How well do first-principles methods describe UAl2 (Fd-3m)?

C44. In the lab it is 54.8 GPa (cubic, single crystal, 298 K, ultrasonic pulse-echo). Calculations give 11 GPa with r2SCAN meta-GGA.

Density. Measurements give 8.1 g/cm³ (293 K). Calculations give 8.789 g/cm³ with DFT (PBEsol) and 8.2 g/cm³ with r2SCAN meta-GGA.

C11. In the lab it is 170.4 GPa (cubic, single crystal, 298 K, ultrasonic pulse-echo) and 170 GPa. Calculations give 177 GPa with r2SCAN meta-GGA.